Y3ScGeBiTe2 in Pm by PET-MAD-S 1.6 (machine-learned potential) => volume 28.3 Å³/atom
Ca$_{2}$Au$_{4}$InAl$_{3}$ in P$\bar{4}$m2, no. 115, neutral indium-on-gold antisite (site 1 of 3), 30-atom cell, chemical potentials of the pure elements by DFT (PBEsol) => formation energy 0.98 eV
La$_{3}$Y$_{2}$ScTe$_{6}$ in C2/m, no. 12, neutral tellurium vacancy defect (next to 3 La, 2 Sc and 1 Y), simulation box of 36 atoms by DFT (r2SCAN) => density of states within about 0.4 eV of the Fermi level 0.688 states/eV per atom
CaAg$_{2}$Se$_{2}$ in P$\bar{3}$m1, no. 164, strontium-for-calcium substitution, sublattice concentration 1/6 by DFT (r2SCAN) => substitution energy -0.13 eV
La$_{2}$Pd$_{4}$AuSb$_{3}$ in P$\bar{4}$m2, no. 115, neutral gold self-interstitial, simulation box of 30 atoms by EV93 => density of states within about 0.4 eV of the Fermi level 0.438 states/eV per atom
Hf2MoPd in Fm-3m, (110) surface, 11.5 Å film by DFT (r2SCAN) => mean distance to the nearest neighbour 2.794 Å, distance between the film's outermost nuclei 9.201 Å, shortest distance between two atoms 2.766 Å
Ba2Al in P-62m, (10-10) surface, 22.7 Å film by HSE03 => work function 2.04 eV
In$_{2}$Ga$_{2}$PAs$_{3}$ in Pm, no. 6, nitrogen-for-arsenic substitution (site 6 of 6), sublattice concentration 1/12 by hybrid DFT (HSE06) => calculated gap between filled and empty levels 0.028 eV